Simulation summary

Formula	Symmetry	Case	observed	Method	Remark	Result
trigonal IKO6Pb	P312	-	-	an optimally tuned hybrid (PBE-based)	-	tuned short-range exact-exchange mixing parameter 23.8 %; spread of the WF selected for tuning 2.73 Å²
monoclinic C3Nb2Ti2	C2/m	(31-1) slab	-	the study of adsorption in HSE06+D4 (starting from r2SCAN's structures)	-	ΔE_ads of H (HSE06-D4) -1.15 eV
monoclinic Ba3InN	C2/m	-	-	r2SCANh	the magnetic order is undecided	total magnetic moment per atom 0.00 μB/atom
monoclinic Al2Te6Zn3	C2	(20-1) slab	-	r2SCAN meta-GGA	-	surface energy γ 0.32 J m⁻²
orthorhombic Ag2CdSe4Si	Pmn21	-	-	r2SCAN meta-GGA	-	formation energy per atom -0.45 eV atom⁻¹
tetragonal HfNiSi2	P4/nmm	(112) slab, nonmagnetic calculation	-	r2SCAN meta-GGA	-	surface energy γ 1.95 J m⁻²
tetragonal BaCl2F2Sn	P4mm	(110) slab	-	r2SCAN meta-GGA	-	ionization potential 5.92 eV
cubic Ca6HfO8	Fm-3m	-	-	HSE06 hybrid DFT	-	total magnetic moment per atom 0.00 μB/atom
monoclinic GeS2Sr2Te2	P21/m	-	-	r2SCAN+rVV10	-	mass density 4.69 g/cm³; energy relative to the most stable decomposition products 17 meV/atom; atomization energy per atom 4.16 eV atom⁻¹
CNb2P MAX phase	-	nonmagnetic calculation	CNb2P (P63/mmc): density = 7.09 g/cm³ (theoretical density from lattice parameters)	r2SCAN meta-GGA	-	mass density 6.96 g/cm³; atomization energy per atom 6.85 eV atom⁻¹; DOS at EF 0.328 per eV per atom
hexagonal Ge3La5	P63/mcm	(10-12) slab	-	r2SCAN meta-GGA	-	surface energy γ 0.80 J m⁻²
orthorhombic Be2Se3Zn	Fdd2	-	-	r2SCAN+rVV10	-	CB to CB+1 separation ΔE at the CBM k-point 0.55 eV; closest approach in energy of the top valence band to the next lower band around the VBM 0.00 eV; effective hole mass mh* along the direction of smallest mass 0.44 m₀; effective hole mass mh* along the direction of largest mass 1.13 m₀; abs(Ev↑ − Ev↓) 0.00 eV; splitting between the top two valence bands at the VBM 0.02 eV